SevenNet-0 (machine-learned potential) predicts that YInGeMoS₈ [I4̄m2] (remark: doubtful: the cell and its end members may not have kept one structure) has a mixing enthalpy with respect to I4̄m2 Y₂GeMoS₈ and I4̄m2 In₂GeMoS₈ of 78.68 meV/atom.